Calculated properties

We ran r2SCAN on a neutral As monovacancy (V$_{\mathrm{As}}$) (site 4 of 6) in InGa$_5$As$_6$ (space group P1) (supercell size: 24 atoms) and found that its average outward breathing displacement of the defect's nearest neighbours is -0.061 Å and its largest host-atom relaxation distance is 0.489 Å.